At the RS-DDH level, InHSe [P-1] shows a calculated smallest direct gap of 2.668 eV.
According to r²SCAN, LiSc2NbO6 [R3] (remark: doubtful) has an average electron effective mass of 2.48 m₀.
According to PBEsol, NaAlSnTe<sub>2</sub>Se<sub>2</sub> [C2] has an ε<sub>∞</sub> (isotropic average) of 6.970 and a static refractive index n(0) averaged over directions of 2.640.
According to PBEsol, TiWSi [Pnma] (remark: without LO-TO splitting) has a highest phonon wavenumber at q = 0 (without LO–TO splitting) of 463 cm⁻¹.
According to PET-OMAD-S (machine-learned potential), Ti5Rh3 [Im-3m] has a Hill shear modulus of 48.65 GPa, a Hill Young's modulus E<sub>H</sub> of 133.0 GPa, an elastic tensor component C<sub>11</sub> of 220.9 GPa, an elastic tensor component C<sub>12</sub> of 139.4 GPa, an elastic tensor component C<sub>44</sub> of 54.77 GPa and a Voigt-Reuss-Hill Poisson ratio ν<sub>VRH</sub> of 0.367.
According to HSE06, Ba<sub>2</sub>Bi<sub>2</sub>O<sub>2</sub>Te<sub>2</sub>S [C2/m] has a calculated VBM–CBM gap of 1.78 eV.
According to PBEsol, Zr6InAl [Pm-3] (remark: without LO-TO splitting) has a highest phonon wavenumber at q = 0 (without LO–TO splitting) of 239 cm⁻¹.
At the PBEsol level, CsKGaCl<sub>5</sub> [Imm2] shows a calculated VBM–CBM gap of 3.47 eV.
According to PBEsol, Cu<sub>3</sub>Ni [I4/mmm] has a room-temperature resistivity of 2.3 μΩ cm. As measured, Cu0.75Ni0.25 (alloy, Fm-3m) has a resistivity of 30.6 μΩ cm (polycrystal, 293 K, annealed, nominal composition).
According to PET-OMat-S (machine-learned potential), Sc3S2 [R-3m] (+2.25% shear strain between [11-20] and [0001]) has an E(ε) − E(0) of 1.618 meV atom⁻¹ and a shearing stress of 1.149 GPa.
According to EAM (force field), Ni<sub>2</sub>Ag<sub>3</sub> [R-3m] has a bulk modulus B of 120 GPa.
At the PET-MAD-S 1.6 (machine-learned potential) level, ZnHg4SSe4 [Imm2] shows a lowest zone-center optical phonon frequency (negative if imaginary) of 14.67 cm⁻¹.
According to HSE06, SrMgIn<sub>3</sub> [I-4m2] has a calculated VBM–CBM gap of 0.00 eV.
At the LDA level, YSnSb2 [P4/mmm] (remark: doubtful: the cell and its end members may not have kept one structure) shows a mixing enthalpy with respect to Fm-3m SnSb and Fm-3m YSb of 121.5 meV atom⁻¹.
At the HSE06 level, CaMgGe<sub>3</sub> [Pmn2<sub>1</sub>] shows a D(E) averaged from about 0.2 eV below to about 0.2 eV above E<sub>F</sub> of 0.094 states/eV per atom.
At the AM05 level, Ti<sub>3</sub>Cu<sub>4</sub> [I4/mmm] (+1% axial strain in the [001] direction) (remark: doubtful: the run may have ended in a false, metastable or unconverged electronic or spin state) shows a magnetic moment per atom of 0.00 μB/atom.
At the HSE06 level, AgIn<sub>2</sub>AsS<sub>2</sub> [I-4m2] (at 1 GPa) shows a relative change in volume ΔV/V<sub>0</sub> of -1.708 %.
According to PBEsol, HfZr<sub>4</sub>Ga [P4/mmm] has an average volume per atom of 20.9 Å3/atom.
At the HSE06 level, CuZn<sub>2</sub>BS<sub>4</sub> [I-4] shows a maximum zone-centre phonon frequency ω<sub>max</sub> of the modelled cell of 649.0 cm⁻¹.
According to r²SCAN, Mg<sub>2</sub>CuAlSe<sub>4</sub> [I-42m] has a hole effective mass (harmonic mean over directions) of 0.966 m₀.
According to HISS, Sr<sub>2</sub>CuIn<sub>3</sub> [Cm] has a D(E) averaged from about 0.2 eV below to about 0.2 eV above E<sub>F</sub> of 0.408 states/eV per atom.
At the PET-OMat-S+D3(BJ) (machine-learned potential) level, ordered BeZnS<sub>1.75</sub>Se<sub>0.25</sub> [P3m1] shows an elastic tensor component C<sub>44</sub> of 37.34 GPa, a Voigt-Reuss-Hill Poisson ratio ν<sub>VRH</sub> of 0.277, a polycrystalline longitudinal sound velocity of 6.225 km/s, an isotropic aggregate V<sub>S</sub> of 3.459 km/s and a Debye temperature from elastic constants of 445.8 K.
According to rev-vdW-DF2, Sc3Ru2Cd [P4/mmm] (remark: doubtful: it includes the strain energy of another functional's geometry) has an E<sub>form</sub> of -0.55 eV/atom.
According to MACE-MPA-0+D3(BJ) (machine-learned potential), Zr<sub>2</sub>Sn<sub>3</sub>S<sub>7</sub>Se<sub>3</sub> [P3m1] has a Hill shear modulus of 22.42 GPa, a Hill Young's modulus E<sub>H</sub> of 56.26 GPa, an elastic tensor component C<sub>11</sub> of 129.2 GPa, an elastic tensor component C<sub>12</sub> of 37.44 GPa, an elastic tensor component C<sub>13</sub> of 12.13 GPa and an elastic tensor component C<sub>33</sub> of 36.22 GPa.